Computed values

1. interstitial N2 molecule in a-InGaO with In:Ga = 3:1, averaged over sites adjacent to voids, EF at the CBM, relative to N2 gas: HSE06 (relaxed in HSE06) (remark: a learned potential made the glass; not checked against measurements; without dispersion) formation energy in charge state 0 1.72 eV